Computed values

InGa₅P₃As₃ (Cm) / DFT-PBE (remark: doubtful: it includes the strain energy of another functional's geometry) / energy of formation: -0.32 eV per atom
CaBi₂ (Cmcm) / MACE-MPA-0 (machine-learned potential) / energy of formation: -0.56 eV per atom
2H-WTe2 (P63/mmc), sheet, 1 layer / PBE+rVV10L (remark: doubtful: it includes the strain energy of another functional's geometry) / energy of formation: 0.02 eV per atom
WMoSe4 (Pmmn), sheet, 1 layer / revPBE (remark: doubtful: it includes the strain energy of another functional's geometry) / energy of formation: -0.58 eV per atom